Simulation summary

crystal	case	theory	result
fifth transition state in the aqueous cleavage of the Si-O bond of Si(OH)F2-OSiH3 (a cluster model of SiO2) by F⁻	4 further explicit waters, etchant at 1 mol/L, associative path; at this point: Si-O breaks	ωB97M-V/SMD//B3LYP-D4	Si–O(leaving group) Wiberg bond index 0.12; intrinsic atomic orbital partial charge on the central silicon atom 1.97 e; partial charge on the leaving oxygen from intrinsic atomic orbital analysis -0.89 e
TS4 of Si-O bond breaking in SiF3-OSi(OH)3 (SiO2 cluster model) by F⁻ anion in water	2 further explicit waters, etchant at 1 mol/L, associative path; at this point: Si-O breaks	ωB97M-V/SMD//B3LYP-D4	Si–O(leaving group) Wiberg bond index 0.15; intrinsic atomic orbital partial charge on the central silicon atom 2.01 e; partial charge on the leaving oxygen from intrinsic atomic orbital analysis -0.89 e
the second transition state in the aqueous cleavage of the Si-O bond of Si(OH)F2-OH by H3PO4 with H3O⁺	3 further explicit waters, etchant at 1 mol/L, its parts already together, associative path; at this point: H transfer	ωB97M-V/SMD//B3LYP-D4	Si–O(leaving group) Wiberg bond index 0.50; intrinsic atomic orbital partial charge on the central silicon atom 1.99 e; partial charge on the leaving oxygen from intrinsic atomic orbital analysis -0.79 e
third intermediate in the aqueous cleavage of the Si-O bond of Si(NH2)3-OSiH3 (a cluster model of silicon oxynitride) by H2PO4⁻	3 further explicit waters, etchant at 1 mol/L, associative path; at this point: adduct	ωB97M-V/SMD//B3LYP-D4	Si–O(leaving group) Wiberg bond index 0.73; intrinsic atomic orbital partial charge on the central silicon atom 1.83 e; partial charge on the leaving oxygen from intrinsic atomic orbital analysis -1.01 e
second transition state in the aqueous cleavage of the Si-O bond of Si-OH at a bridgehead of the cage Si(OSiH2O)3SiH (a cluster model of SiO2) by acid hydrolysis with H3O⁺	3 further explicit waters, etchant at 1 mol/L, associative path; at this point: Si-O breaks and H transfer	ωB97M-V/SMD//B3LYP-D4	Si–O(leaving group) Wiberg bond index 0.33; intrinsic atomic orbital partial charge on the central silicon atom 1.89 e; partial charge on the leaving oxygen from intrinsic atomic orbital analysis -0.69 e
third transition state in the aqueous cleavage of the Si-O bond of Si(OSiH3)3-OH (a cluster model of SiO2) by water (helped by ethylenediamine)	3 further explicit waters, etchant at 1 mol/L, associative path; at this point: H transfer	ωB97M-V/SMD//B3LYP-D4	Si–O(leaving group) Wiberg bond index 0.42; intrinsic atomic orbital partial charge on the central silicon atom 1.84 e; partial charge on the leaving oxygen from intrinsic atomic orbital analysis -0.76 e
third transition state in the aqueous cleavage of the Si-O bond of SiF3-OZr(OH)3 (a cluster model of a silicate of Zr) by water	3 further explicit waters, in pure water, associative path; at this point: Si-O forms	ωB97M-V/SMD//B3LYP-D4	Si–O(leaving group) Wiberg bond index 0.53; intrinsic atomic orbital partial charge on the central silicon atom 2.01 e; partial charge on the leaving oxygen from intrinsic atomic orbital analysis -0.83 e; WBI of the forming Si–O bond 0.05
intermediate in the aqueous cleavage of the Si-O bond of Si(NH2)2(OH)-OSiH3 (a cluster model of silicon oxynitride) by OH⁻ with N(CH3)4⁺	3 further explicit waters, etchant at 1 mol/L, its parts already together, associative path; at this point: adduct	ωB97M-V/SMD//B3LYP-D4	Si–O(leaving group) Wiberg bond index 0.52; intrinsic atomic orbital partial charge on the central silicon atom 1.77 e; partial charge on the leaving oxygen from intrinsic atomic orbital analysis -1.05 e
intermediate in the aqueous cleavage of the Si-O bond of Si(OH)2-O in the ring Si(OH)2O(SiH2O) (a cluster model of strained SiO2) by H3PO4	3 further explicit waters, etchant at 1 mol/L, associative path; at this point: adduct	ωB97M-V/SMD//B3LYP-D4	Si–O(leaving group) Wiberg bond index 0.51; intrinsic atomic orbital partial charge on the central silicon atom 1.87 e; partial charge on the leaving oxygen from intrinsic atomic orbital analysis -1.08 e
the third transition state in the aqueous cleavage of the Si-O bond of SiF3-OSiH3 (a cluster model of SiO2) by OH⁻	4 further explicit waters, etchant at 1 mol/L, associative path; at this point: 2 H transfers	ωB97M-V/SMD//B3LYP-D4	Si–O(leaving group) Wiberg bond index 0.50; intrinsic atomic orbital partial charge on the central silicon atom 1.92 e; partial charge on the leaving oxygen from intrinsic atomic orbital analysis -1.00 e
second saddle point along the aqueous acid-hydrolysis pathway for Si-O bond scission in SiH(GeH3)2-OH by H3O⁺ (SiGe cluster model)	3 further explicit waters, etchant at 1 mol/L, associative path; at this point: Si-O breaks and H transfer	ωB97M-V/SMD//B3LYP-D4	Si–O(leaving group) Wiberg bond index 0.18; intrinsic atomic orbital partial charge on the central silicon atom 0.68 e; partial charge on the leaving oxygen from intrinsic atomic orbital analysis -0.74 e
the second transition state in the aqueous cleavage of the Si-O bond of Si(OSiH3)(OH)2-OSiH3 (a cluster model of SiO2) by H3PO4	4 further explicit waters, etchant at 1 mol/L, associative path; at this point: H transfer	ωB97M-V/SMD//B3LYP-D4	Si–O(leaving group) Wiberg bond index 0.46; intrinsic atomic orbital partial charge on the central silicon atom 1.86 e; partial charge on the leaving oxygen from intrinsic atomic orbital analysis -0.91 e
TS1 of Si-O bond cleavage in the SiO2 cluster model SiF3-OSi(OH)3 by H2O2 in water, with the O-O bond of H2O2 retained	3 further explicit waters, etchant at 1 mol/L, associative path; at this point: Si-O forms and H transfer	ωB97M-V/SMD//B3LYP-D4	Si–O(leaving group) Wiberg bond index 0.74; intrinsic atomic orbital partial charge on the central silicon atom 2.08 e; partial charge on the leaving oxygen from intrinsic atomic orbital analysis -1.02 e; WBI of the forming Si–O bond 0.23